First-principles data

- ordered Sn0.125Si0.375Ge0.5 [No. 24], neutral Si monovacancy (V_Si) (site 1 of 3), 32-atom supercell, elemental reference states: AM05 (remark: doubtful: it includes the strain energy of another functional's geometry) energy of formation 2.23 eV
- Hf3Ge2 [No. 127], neutral Hf self-interstitial (Hf_i), supercell size: 40 atoms, chemical potential limit: Ge-rich: DFT (PBE) (remark: doubtful: it includes the strain energy of another functional's geometry) energy of formation 6.10 eV
- ZnCdSSe [No. 156], neutral Cd monovacancy (V_Cd), 36-atom supercell, elemental reference states: PET-MAD-S 1.6+D3(BJ) (machine-learned potential) energy of formation 3.92 eV
- RuTaSb [No. 216], neutral Ta self-interstitial (Ta_i), 24-atom supercell, elemental reference states: RPBE (remark: doubtful: it includes the strain energy of another functional's geometry) energy of formation 3.30 eV
- CSi7 [No. 115], neutral Si antisite on the C site (Si_C), supercell size: 32 atoms, chemical potential limit: C-rich: DFT (PBE) (remark: doubtful: it includes the strain energy of another functional's geometry) energy of formation -1.52 eV
- Mo2SSe3 [P-3m1], neutral S interstitial, 36-atom cell, from the pure elements: r²SCAN+rVV10 (remark: doubtful: it includes the strain energy of another functional's geometry) energy of formation 2.14 eV
- W3GeSi5 [No. 42], neutral Si monovacancy (V_Si) (next to 1 Ge, 4 Si and 5 W), 27-atom supercell, elemental reference states: DFT (r2SCAN) energy of formation 2.49 eV
- Bi2Te2Se [No. 160], neutral Bi monovacancy (V_Bi) (next to 6 Te), 35-atom supercell, elemental reference states: DFT (LDA) (remark: doubtful: it includes the strain energy of another functional's geometry) energy of formation 2.38 eV
- GeTiO4 [No. 65], neutral Ti monovacancy (V_Ti), 24-atom supercell, elemental reference states: DFT (PBE) (remark: doubtful: it includes the strain energy of another functional's geometry) energy of formation 14.46 eV
- CdCuSb [F-43m], neutral Cu-on-Cd antisite, 24-atom cell, from the pure elements: MACE-MPA-0 (machine-learned potential) energy of formation 0.51 eV
- YScAlN3 [P3m1], neutral Al-on-Y antisite, 24-atom cell, from the pure elements: DFT (r2SCAN) (remark: doubtful: it includes the strain energy of another functional's geometry) energy of formation 1.60 eV
- NiCoSi [No. 216], neutral Ni monovacancy (V_Ni), 24-atom supercell, elemental reference states: DFT (PBE) energy of formation -1.09 eV
- SnGe4STe4 [Cm], neutral Ge-on-Te antisite (site 1 of 4), 30-atom cell, from the pure elements: DFT (PBE) energy of formation 1.65 eV
- AlGa2P3 [No. 156], neutral interstitial F atom (F_i), 24-atom supercell, elemental reference states: DFT (PBE) energy of formation -1.68 eV
- Ga3PdLa [No. 119], neutral La monovacancy (V_La), 25-atom supercell, elemental reference states: DFT (PBE) (remark: doubtful: it includes the strain energy of another functional's geometry) energy of formation 3.72 eV
- A15 SnTa3, neutral Sn monovacancy (V_Sn), supercell size: 32 atoms, chemical potential limit: Sn-rich: DFT (LDA) energy of formation 4.61 eV
- SnSb2Te4 [No. 166], neutral Sn monovacancy (V_Sn), 28-atom supercell, elemental reference states: rev-vdW-DF2 energy of formation 1.14 eV
- PtZrSi [No. 62], neutral Pt monovacancy (V_Pt), 24-atom supercell, elemental reference states: r²SCAN+rVV10 (remark: doubtful: it includes the strain energy of another functional's geometry) energy of formation 3.33 eV
- Ti2CaSrO6 [No. 121], neutral O monovacancy (V_O) (site 2 of 2), 40-atom supercell, elemental reference states: DFT (PBEsol) energy of formation 5.46 eV
- shandite Sn2Ni3S2, neutral Sn antisite on the S site (Sn_S), 28-atom supercell, elemental reference states: DFT (PBE) energy of formation 1.62 eV
- ordered In0.75Ga0.25Se [No. 156], neutral In monovacancy (V_In) (site 3 of 3), 32-atom supercell, elemental reference states: PBE+D3(BJ) (remark: doubtful) energy of formation 2.54 eV
- Zn2CdMg2O5 [No. 8], neutral Mg monovacancy (V_Mg) (site 2 of 2), 30-atom supercell, elemental reference states: DFT (PBEsol) energy of formation 8.35 eV
- Sc2InAlN4 [Pmm2], neutral N vacancy (site 1 of 4), 32-atom cell, from the pure elements: DFT (PBEsol) energy of formation 2.64 eV
- ZrHf3CN3 [No. 160], neutral N monovacancy (V_N) (site 1 of 3), 32-atom supercell, elemental reference states: DFT (PBE) energy of formation 3.21 eV
- AlIn2P2Sb [No. 44], neutral P monovacancy (V_P) (next to 2 Al and 2 In), 30-atom supercell, elemental reference states: AM05 (remark: doubtful: it includes the strain energy of another functional's geometry) energy of formation 2.99 eV
- GeSe2 [P-3m1], neutral O interstitial, 27-atom cell, Se-rich: SevenNet-0 (machine-learned potential) (remark: doubtful: it includes the strain energy of another functional's geometry) energy of formation -0.24 eV
- C [No. 141], neutral interstitial H atom (H_i), in-plane strain: -1% biaxial, plane: (001), cell size: 32 atoms, μ_i = μ_i(pure element): DFT (r2SCAN) (remark: doubtful: it includes the strain energy of another functional's geometry) energy of formation 5.75 eV
- ZrBe5 [No. 191], neutral interstitial B atom (B_i), supercell size: 54 atoms, chemical potential limit: Zr-rich: DFT (r2SCAN) energy of formation 2.38 eV
- Cu2MgO4 [No. 15], neutral Cu antisite on the Mg site (Cu_Mg), 28-atom supercell, elemental reference states: PET-OMat-S (machine-learned potential) energy of formation 4.90 eV
- Mo4SSe7 [Cm], neutral Mo vacancy (site 3 of 4), 24-atom cell, from the pure elements: MACE-MPA-0+D3(BJ) (machine-learned potential) energy of formation 4.07 eV
- PbBi2Te4 [R3m], neutral Cu interstitial, 28-atom cell, from the pure elements: BLYP (remark: doubtful: it includes the strain energy of another functional's geometry) energy of formation 0.98 eV
- Si2N2O [No. 36], neutral N monovacancy (V_N), 30-atom supercell, elemental reference states: PBE+D4 (remark: doubtful: it includes the strain energy of another functional's geometry) energy of formation 5.59 eV